Calculated properties

Calculations on SrLa5BiS7 (space group P1) with r2SCAN with the gap of HSE06, with independent particles yield a film extinction coefficient at 248 nm of 1.74 and a film n at 248 nm of 2.73.
Calculations on hexagonal Zr10Al9C16 (space group P6_3mc, no. 186) with r2SCAN, with independent particles yield a film extinction coefficient at 248 nm of 1.58 and a film n at 248 nm of 2.77.
With r2SCAN, with independent particles, we obtain for cubic BaPbTiNbO6 (space group F-43m, no. 216) a film extinction coefficient at 248 nm of 1.54 and a film n at 248 nm of 3.18.
With r2SCAN+U with the gap of HSE06, with independent particles, we obtain for monoclinic NbV3O10 (space group P2_1, no. 4) a film extinction coefficient at 248 nm of 1.33 and a film n at 248 nm of 2.65.
With r2SCAN, with independent particles, we obtain for tetragonal Re5Al3 (space group P4/nmm, no. 129) a film extinction coefficient at 248 nm of 3.15 and a film n at 248 nm of 2.48.
With r2SCAN, with independent particles, we obtain for tetragonal BaIr2B2 (space group I4/mmm, no. 139) a film extinction coefficient at 248 nm of 1.62 and a film n at 248 nm of 2.35.
With r2SCAN with the gap of HSE06, with independent particles, we obtain for Bi10Mo3O24 (space group C2) a film extinction coefficient at 248 nm of 0.59 and a film n at 248 nm of 2.95.
Calculations on rhombohedral Hf4AsN4Br2 (space group R-3m, no. 166) with r2SCAN+D4, with independent particles yield a film extinction coefficient at 248 nm of 1.52 and a film n at 248 nm of 2.88.
Calculations on tetragonal Zn2SiTe4 (space group I-4, no. 82) with r2SCAN with the gap of HSE06, with independent particles yield a film extinction coefficient at 248 nm of 2.33 and a film n at 248 nm of 2.75.
Calculations on orthorhombic ScNb2O2N3 (space group Cmcm, no. 63) with r2SCAN with the gap of HSE06, with independent particles yield a film extinction coefficient at 248 nm of 1.61 and a film n at 248 nm of 2.69.
Calculations on Bi2Pt2O7 (space group Fd-3m) with r2SCAN with the gap of HSE06, with independent particles yield a film extinction coefficient at 248 nm of 1.37 and a film n at 248 nm of 3.35.
Calculations on tetragonal RhVO4 (space group I4_1md, no. 109) with r2SCAN with the gap of HSE06, with independent particles yield a film extinction coefficient at 248 nm of 1.69 and a film n at 248 nm of 2.51.
Calculations on trigonal Ga3AlSe4 (space group P3m1, no. 156) with r2SCAN with the gap of HSE06, with independent particles yield a film extinction coefficient at 248 nm of 1.71 and a film n at 248 nm of 3.55.
With r2SCAN, with independent particles, we obtain for rhombohedral GaAlO2 (space group R-3m, no. 166) a film extinction coefficient at 248 nm of 0.87 and a film n at 248 nm of 1.50.
With r2SCAN+U with the gap of HSE06, with independent particles, we obtain for monoclinic Ti4GeV2O15 (space group C2/c, no. 15) a film extinction coefficient at 248 nm of 1.49 and a film n at 248 nm of 2.94.
Calculations on tetragonal Cu3InTe2I2 (space group P-4m2, no. 115) with r2SCAN with the gap of HSE06, with independent particles yield a film extinction coefficient at 248 nm of 1.58 and a film n at 248 nm of 2.79.